Calculated properties

When Co1 Rh4 in R-3m is calculated with r2SCAN, the atomic volume is 13.3 Å³ per atom.